Calculations on Li2CdSnS3Se (space group Cm) with hybrid DFT (HSE06) yield a formation energy of -0.96 eV atom⁻¹. With DFT (PBEsol), we obtain for TiWCu2Ge4 (space group P4mm) (remark: doubtful) a phonon-limited basal-plane resistivity at room temperature of 101.9 μΩ·cm, a ρph(300 K) along c of 173.8 μΩ·cm, an electron-phonon coupling constant λ of 0.529 and a mean free path of electrons at room temperature of 4.372 nm. Calculations on Hf2ZrTiO8 (space group Imm2) with DFT (PBEsol) yield an atomic volume of 12.0 Å³ per atom. Calculations on CdHg3Te4 (space group P-4m2) with N12 yield a calculated bandgap of 0.00 eV. With DFT (PBEsol), we obtain for CaSnTe2 (space group P4/mmm) (remark: doubtful: the gap is so narrow that the bands may be inverted) a directionally averaged hole effective mass (harmonic mean) of 0.039 m₀. Calculations on SrLaTi2O6 (space group I-42m) with WC yield an electronic density of states near the Fermi level (within about 0.2 eV) of 0.275 states/eV per atom. Calculations on Rb2CdGeS4 (space group I-4) with DFT (r2SCAN) yield an ε(0) of 9.8. With PET-OMat-S (machine-learned potential), we obtain for Fe6SnSi (space group P4/mmm) an elastic modulus C44 of 120.9 GPa, a VRH Poisson's ratio of 0.320, a polycrystalline P-wave velocity of 5.271 km/s, a transverse sound velocity vt of the polycrystalline aggregate of 2.711 km/s and a ΘD (elastic) of 392.8 K. Calculations on MgZn4SSe4 (space group I-4m2) with DFT (PBEsol) yield a bulk modulus K of 63 GPa. Calculations on Ag7Sn (space group Fm-3m) ((111)-plane biaxial strain: +1%) with DFT (r2SCAN) yield an electronic density of states near the Fermi level (within about 0.2 eV) of 0.245 states/eV per atom, an E(ε) − E(0) of 1.865 meV/atom and a mean in-plane stress σ∥ (positive = tensile) of 1.629 GPa. With rev-vdW-DF2, we obtain for CuHf2As3 (space group P-4m2) a calculated bandgap of 0.00 eV. Calculations on Mg2Hg3Se3Te2 (space group R3m) ((0001)-plane biaxial strain: +3%) with PET-OMAD-S+D3(BJ) (machine-learned potential) yield an atomic volume of 30.0 Å³ per atom. Calculations on Hf2ZrS4Te2 (space group P3m1) (at 4 GPa) with HSE03 yield a calculated bandgap of 0.00 eV. With hybrid DFT (HSE06), we obtain for Ga3P2As (space group C2/m) a calculated direct band gap of 1.670 eV. With mBEEF, we obtain for TiCuB (space group P-3m1) a formation energy of -0.44 eV atom⁻¹. With rev-vdW-DF2, we obtain for TiRu2Ge (space group Fm-3m) (+5.4% shear strain between [110] and [001]) (remark: without LO-TO splitting) a highest optical phonon frequency at Γ of 252 cm⁻¹. Calculations on AgAl4 (space group R-3m) with vdW-DF2 yield a calculated bandgap of 0.00 eV. With hybrid DFT (HSE06), we obtain for silver gallium disulfide (space group R3m) (remark: doubtful: it includes the strain energy of another functional's geometry) a formation energy of -0.44 eV atom⁻¹. Measurements on AgGaS2 (I-42d) find a formation enthalpy of -302.8 kJ/mol, or -0.7846 eV/atom (298 K, EMF). Calculations on CaIrCuSi2 (space group I-4m2) with DFT (PBEsol) yield a resistivity ρ at 300 K of 14.3 μΩ·cm. Calculations on SrLa2SnO6 (space group R-3) (-4.5% strain along [11-20], no Poisson relaxation) with WC yield a calculated direct band gap of 4.347 eV. Calculations on TiV5Sn2 (space group P-4m2) with DFT (PBEsol) yield an atomic volume of 15.1 Å³ per atom. With hybrid DFT (HSE06), we obtain for SrPdAuAg (space group I-4m2) a calculated bandgap of 0.00 eV. Calculations on Ca2PtSn (space group P4/mmm) with DFT (PBEsol) yield a formation energy of -0.76 eV atom⁻¹. Calculations on gamma-CsPbI3 (space group Pnma) (-2.4% uniaxial strain along [100]) with DFT (PBEsol) yield a frequency of the lowest Γ-point optical mode (negative values denote imaginary frequencies) of 16.98 cm⁻¹. With DFT (LDA), we obtain for MoAgCu2 (space group Pmm2) an electronic density of states near the Fermi level (within about 0.2 eV) of 0.719 states/eV per atom and a Fermi-surface average of vF of 2.994 10⁵ m/s. With r2SCAN+SOC, we obtain for CsSnFBr2 (space group P21/m) (remark: doubtful) a directionally averaged hole effective mass (harmonic mean) of 1.132 m₀. With hybrid DFT (HSE06), we obtain for YAuC2 (space group Amm2) (on the lattice of YRhC2) a calculated bandgap of 0.00 eV. Calculations on LaPdMnGe2 (space group I-4m2) (at 10 GPa) with hybrid DFT (HSE06) (remark: doubtful) yield a frequency of the lowest Γ-point optical mode (negative values denote imaginary frequencies) of 95.84 cm⁻¹. With PBEsol+DMFT, we obtain for Co2FeSi (space group Fm-3m) ((001)-plane biaxial strain: +0.75%) a calculated bandgap of 0.00 eV. Calculations on LiIrSe2 (space group P-3m1) with PET-OMat-S (machine-learned potential) yield an atomic volume of 18.4 Å³ per atom. Calculations on TaNb3Se2 (space group P4mm) with HSE06+D3(BJ) yield a formation energy of -0.67 eV atom⁻¹. Calculations on Mg2SSe (space group P-4m2) (with the lattice vectors of Pt2SSe) with DFT (PBEsol) yield a calculated bandgap of 0.00 eV.